gas-phase dissociative ionization e⁻ + c-C4H7F → C4H6F⁺ (SMILES F[C]1CCC1) + H + 2 e⁻, parent molecule: fluorocyclobutane by ωB97M-V//ωB97X-D3(BJ) -> thermochemical threshold energy at 0 K 11.19 eV
gas-phase dissociative electron attachment e⁻ + MgMe2 → MgMe⁻ + CH3 by r2SCAN-D4//ωB97X-D3(BJ) (remark: not checked against measurements) -> thermochemical threshold energy at 0 K 1.70 eV